At the HSE06 ΔSCF on r2SCAN geometries level, Na on Cd's site next to a vacancy of Te in zinc-blende CdTe (F-43m) (charge -1, atom: Te with 3 Cd at 2.80 Å and 1 Na at 3.04 Å, 3.0 Å from the defect) (remark: such values missed their lab check, which had only other elements) shows a Te 3d binding energy shift with respect to the pristine bulk of -0.66 eV.